First-principles data

α-cristobalite SiO2(101) with 4.9 Si-CH3 per nm², etch step (*O)3Si(CH3) + H2O(g) → (*O)3Si(OH) + CH4(g) (H2O replacing CH3), 1.63 nm² cell by RPBE//r²SCAN+rVV10 (remark: not checked against measurements) => pre-reaction adsorption energy (negative = favorable) 0.11 eV, reaction energy from separated reactants to separated products -1.14 eV, ΔE_rxn from isolated reactants to adsorbed products (before desorption) -1.09 eV, energy required to desorb the volatile reaction product -0.05 eV
sixfold-coordinated site on the α-AlF3 (01-12) surface, ligand transfer F* + SiCl4 → Cl* + SiFCl3, which hands Cl to a top Al atom (originally bonded to 6 F), 1.92 nm^2 surface supercell by rev-vdW-DF2//r²SCAN+rVV10 (remark: not checked against measurements) => pre-reaction adsorption energy, negative for a bound state -0.52 eV, reaction energy from the separated reactants to the separated products -0.13 eV, energy of reaction from the isolated reactants to the adsorbed products, without desorption -0.99 eV, desorption energy of the gaseous reaction product 0.85 eV
β-Si3N4(0001) with 6.0 NH2 and 6.0 NH per nm², reaction N-Si(SiCl3)Cl2* + NH3 → N-Si(SiCl3)Cl(NH2)* + HCl (co-reactant's ligand exchange; following N-H* + Si2Cl6 → N-Si(SiCl3)Cl2* + HCl; the grafted Si is bonded to one NH of the surface; SiCl3 = trichlorosilyl), 1.50 nm² cell by ωB97M-V//r²SCAN+rVV10 with a CCSD(T) cluster correction (remark: not checked against measurements) => adsorption energy prior to reaction, negative for binding -0.47 eV, reaction energy from separated reactants to separated products 0.34 eV, energy of reaction from isolated reactants to adsorbed products, before any product desorbs 0.09 eV, energy cost of desorbing the gaseous product from the surface 0.25 eV
uncovered Ru(10-10) surface, etch step CCl4(g) → CCl (on 3 Ru) + 3 Cl (each on 2 Ru) (CCl4 breaking its C-Cl bond), 0.92 nm^2 surface supercell by rev-vdW-DF2//r²SCAN+rVV10 (remark: not checked against measurements; its electronic state is in doubt; r2SCAN+rVV10's magnetism here may be an artefact) => pre-reaction adsorption energy, negative for a bound state -1.37 eV, ΔE_rxn (separated reactants → product) -7.99 eV
clean Si(001)-2×1 with +3.0% in-plane biaxial strain, reaction SiH2Cl2(g) → SiH2Cl* + Cl* (dissociative adsorption; the two halves go to facing atoms of two dimer rows) at whichever two nearby dimer atoms give the lowest path (bare Si and bare Si), periodic surface cell, 2.51 nm² by rev-vdW-DF2//r²SCAN+rVV10 (remark: not checked against measurements; a bare dimer is flat rather than buckled in some state; on this stretched face a flat dimer may be lower; the surface has already gained unpaired spins) => adsorption energy prior to reaction, negative for binding -0.37 eV
otherwise H-covered GaN(0001), reaction SiH2(g) + NH2* → NH(SiH3)* (insertion in a surface bond) at a surface Ga atom, H on three top atoms in four, a neighbouring Ga bears H, 1.05 nm² cell by RPBE//r²SCAN+rVV10 (remark: not checked against measurements; a structure isn't fully relaxed; the surface rearranged as it relaxed) => adsorption energy prior to reaction, negative for binding -3.17 eV, reaction energy ΔE, separated reactants → product -2.55 eV
AlN(0001) surface with spectator H adatoms away from the reaction site, reaction H2(g) + C2H5* → H* + C2H6(g) (exchange with a surface group; the molecule's H atom bonds to the surface group's C atom, and the rest of the molecule stays on the surface) at a surface Al atom, H on 3 of every 4 surface atoms, including a neighbouring Al, 1.00 nm² slab cell by HSE06-D3(BJ)//r²SCAN+rVV10 (remark: not checked against measurements) => adsorption energy prior to reaction, negative for binding -0.40 eV, reaction energy from separated reactants to separated products 0.17 eV, energy of reaction from isolated reactants to adsorbed products, before any product desorbs -0.19 eV, energy cost of desorbing the gaseous product from the surface 0.36 eV
otherwise H-covered Si(001)-2×1, reaction SnH4(g) → SnH3* + H* (dissociative adsorption) at the two atoms of one dimer (bare Ge and bare Ge), 2.36 nm² cell by ωB97M-V//r²SCAN+rVV10 (remark: not checked against measurements) => adsorption energy prior to reaction, negative for binding -0.54 eV, reaction energy ΔE, separated reactants → product -2.31 eV
hydroxylated α-Al2O3(0001) with 15.3 bridging OH/nm², reaction O-SiMe3* + Al2Me6 → O-Al2Me5* + SiMe4 (inhibitor's displacement; following O-H* + SiMe3(NMe2) → O-SiMe3* + HNMe2; the grafted Si is bonded to one O of the surface), periodic surface cell, 1.37 nm² by ωB97M-V//r²SCAN+rVV10 (remark: not checked against measurements) => adsorption energy prior to reaction, negative for binding -0.82 eV, energy of the separated products relative to the separated reactants, at the best site found -1.06 eV
hydroxylated bixbyite In2O3(111), with 3.4 bridging OH per nm², etch step HF(g) → F (on 1 In) + H (on 1 O) (HF splitting its H-F bond, starting over In and O), 1.78 nm² cell by r²SCAN+rVV10 (remark: not checked against measurements) => pre-reaction adsorption energy (negative = favorable) -1.05 eV, ΔE (separated reactants → product) -1.55 eV
H-covered 4H-SiC(000-1) with bilayer steps, reaction CH3(g) + H* → CH4(g) (abstraction by a radical) at a surface Si atom at a step's edge, 2.62 nm² cell by HSE06-D3(BJ)//r²SCAN+rVV10 (remark: not checked against measurements) => adsorption energy prior to reaction, negative for binding -0.16 eV, reaction energy from separated reactants to separated products -0.82 eV, energy of reaction from isolated reactants to adsorbed products, before any product desorbs -1.01 eV, energy cost of desorbing the gaseous product from the surface 0.19 eV
hydroxylated monoclinic HfO2(001), with 7.6 bridging OH per nm², reaction O-H* + ZnEt2 → O-ZnEt* + C2H6 (first ligand exchange), 1.06 nm² cell by RPBE//r²SCAN+rVV10 (remark: not checked against measurements) => adsorption energy prior to reaction, negative for binding 0.54 eV, reaction energy from separated reactants to separated products -1.23 eV, energy of reaction from isolated reactants to adsorbed products, before any product desorbs -1.00 eV, energy cost of desorbing the gaseous product from the surface -0.24 eV
fluorinated anatase TiO2(001), with 4.7 terminal F per nm², etch step HBr(g) → Br (on 1 Ti) + H (on 1 O) (HBr splitting its H-Br bond, starting over Ti and O), 1.28 nm^2 surface supercell by RPBE//r²SCAN+rVV10 (remark: not checked against measurements) => pre-reaction adsorption energy, negative for a bound state 0.09 eV, ΔE_rxn (separated reactants → product) 0.04 eV
clean GaN(10-10) with one In atom substituted at the nearest same-type surface site not bonded to the reaction site, reaction NH3(g) → NH2* + H* (dissociative adsorption; NH2 goes to the Ga atom and H to the N atom) at two bonded surface atoms (bare Ga and bare N), periodic surface cell, 1.32 nm² by RPBE//r²SCAN+rVV10 (remark: not checked against measurements; the adsorbed state is at another site) => adsorption energy prior to reaction, negative for binding -1.05 eV
clean germanium (001) surface with a 2×1 reconstruction, reaction AsH2C(CH3)3(g) → AsHC(CH3)3* + H* (dissociative adsorption) at the two atoms of one dimer (bare Ge and bare Ge), periodic surface cell, 2.56 nm² by HSE06-D3(BJ)//r²SCAN+rVV10 (remark: not checked against measurements) => adsorption energy prior to reaction, negative for binding -1.50 eV, reaction energy ΔE, separated reactants → product -2.05 eV
uncovered W(110) surface, etch step O2(g) → 2 O (each on 3 W) (O2 breaking its O-O bond), 1.13 nm^2 surface supercell by r²SCAN+rVV10 (remark: not checked against measurements) => pre-reaction adsorption energy, negative for a bound state -1.39 eV, ΔE_rxn (separated reactants → product) -8.95 eV
clean Si(001)-2×1 having a lone arsenic atom in the subsurface position just under the site, reaction SiH3CH3(g) → SiH2CH3* + H* (dissociative adsorption) at the two atoms of one dimer (bare Si and bare Si), periodic surface cell, 2.36 nm² by rev-vdW-DF2//r²SCAN+rVV10 (remark: not checked against measurements; its electronic state is in doubt) => adsorption energy prior to reaction, negative for binding -0.51 eV
mixed-dimer (2×4) reconstruction of clean InP(001), reaction PH2C(CH3)3(g) → PHC(CH3)3* + H* (dissociative adsorption; PHC(CH3)3 goes to the In atom and H to the P atom) at the two atoms of one dimer (bare In and bare P), periodic surface cell, 2.77 nm² by r²SCAN+rVV10 (remark: not checked against measurements) => adsorption energy prior to reaction, negative for binding -1.03 eV, reaction energy ΔE, separated reactants → product -0.87 eV
fluorinated β-Ga2O3(010), with 2.9 terminal F and 8.7 bridging F per nm², etch step HBr(g) → Br (on 1 Ga) + H (on 1 O) (HBr splitting its H-Br bond, starting over Ga and O), supercell cross-section 1.37 nm² by rev-vdW-DF2//r²SCAN+rVV10 (remark: not checked against measurements; the surface is metastable, as it has a lower form) => pre-reaction adsorption energy (negative = favorable) -0.65 eV, ΔE (separated reactants → product) -0.66 eV, energy of the same dissociation (from the separated reactants to its lowest product found, which may be bonded otherwise than in the equation) -1.02 eV
fluorine-passivated wurtzite ZnO(10-10) with 11.9 fluorine atoms per nm², ligand transfer F* + TiCl4 → Cl* + TiFCl3, which hands Cl to a top Zn atom (originally bonded to 4 F and 1 O), 1.34 nm^2 surface supercell by ωB97M-V//r²SCAN+rVV10 (remark: not checked against measurements; a ligand has nearly transferred in the adsorbed state; the surface is metastable, as it has a lower form) => pre-reaction adsorption energy, negative for a bound state -1.59 eV